* nickel monoaluminide (NiAl) (space group Pm3̄m), Ti diffusion by exchange with a vacancy, substituting for Ni, as a complex with a vacant Ni site: r2SCAN (remark: this method missed its lab check; an upper bound) activation energy of diffusion at a fixed vacancy concentration 2.72 eV